First-principles data

We ran r²SCAN+rVV10 on Sr3OI3Cl [P21/m, No. 11] and found that its formation enthalpy is -2.30 eV/atom. We ran DFT-r2SCAN on YZn2In [Fm-3m, No. 225] and found that its formation enthalpy is -0.32 eV/atom. When Nb4Re3Sn [Im-3m, No. 229] is calculated with DFT-r2SCAN, the formation enthalpy is -0.06 eV/atom. When InTiTaO6 [P21/c] is calculated with DFT-HSE06, the formation enthalpy is -2.69 eV/atom. When GaIBr2Cl2 [P2/c, No. 13] is calculated with rev-vdW-DF2, the formation enthalpy is -0.67 eV/atom. When Ti3TaIn2C2 [P3m1, No. 156] is calculated with DFT-r2SCAN, the formation enthalpy is -0.73 eV/atom. When K5Sb3 [Cmcm] is calculated with r²SCAN+rVV10, the formation enthalpy is -0.55 eV/atom. We ran DFT-r2SCAN on YTiNbO6 [Cm, No. 8] and found that its formation enthalpy is -3.39 eV/atom.